Computed values

A neutral chromium vacancy in orthorhombic CaCr2B6 (space group Immm) (27 atoms per supercell, pure elements as reference) was studied in DFT-HSE06 (remark: doubtful: it includes the strain energy of another functional's geometry), where its formation enthalpy equals 2.17 eV.
A neutral silicon vacancy (site 2 of 2) in tetragonal LuSi2TaO8 (space group I-4m2) (supercell size: 36 atoms) was studied in DFT-HSE06, where its theoretical largest energy gap near the Fermi level equals 3.758 eV and its theoretical HOMO-LUMO energy gap ΔEHL equals 3.758 eV.
Within DFT-HSE06, S substituting for O (site 2 of 3) in La2YLuO6 (space group P21/c) (4.17% S) is found to have a theoretical largest energy gap near the Fermi level of 5.597 eV and a theoretical HOMO-LUMO energy gap ΔEHL of 5.597 eV.
Within DFT-HSE06, tetragonal Sr3Zr2RuO9 (space group P4/mmm) is found to have a density of electronic states g(E) within roughly 0.4 eV on either side of the Fermi level of 0.105 states/eV per atom, a spin polarisation near the Fermi level of -91.26 % and a highest spin magnetic moment among all atomic sites of 1.301 Bohr magnetons.
Within HSE06@PBE, the rhombohedral ordered Hg0.5Mg0.5Te (11-20) surface (space group R3m) (6.9 Å thick film) is found to have an electron affinity of 3.70 eV.
tetragonal MgVCo2 (space group P4/mmm) was studied in DFT (LDA), where its theoretical energy band gap equals 0.00 eV.
Within B3LYP, a neutral aluminum-on-arsenic antisite defect in trigonal ordered AlAs0.25Sb0.75 (space group P3m1) (supercell size: 72 atoms) is found to have a theoretical largest energy gap near the Fermi level of 0.403 eV, a total magnetic moment per cell of 2 Bohr magnetons and a highest spin magnetic moment among all atomic sites of 0.158 Bohr magnetons.
Within r2SCAN+SOC, a barium atom occupying a lutetium lattice site in hexagonal LuH3 (1-in-6 replacement) is found to have a ΔE_sub of 3.93 eV.
the rhombohedral ordered Ga0.5Al0.5Bi (11-20) surface (space group R3m) (11.2 Å thick film) was studied in DFT (LDA), where its VBM depth below vacuum equals 4.28 eV.
the orthorhombic Ca2YAu2AgIn3 (010) surface (space group Amm2) (6.8 Å thick film) was studied in MGGAC, where its density of electronic states g(E) within roughly 0.2 eV on either side of the Fermi level equals 0.687 states/eV per atom.
Within DFT-HSE06, monoclinic Mg3Zn3S5Se (space group Cm) is found to have a theoretical lowest direct bandgap of 3.623 eV and a hole effective mass (harmonic mean over directions) of 0.518 m_e.
Within DFT-r2SCAN, orthorhombic Zr3NbC4 (space group Cmmm) is found to have a density of electronic states g(E) within roughly 0.4 eV on either side of the Fermi level of 0.225 states/eV per atom.